Computed values

Pt₂B in P6₃/mmc by RPBE => energy of formation -0.2 eV per atom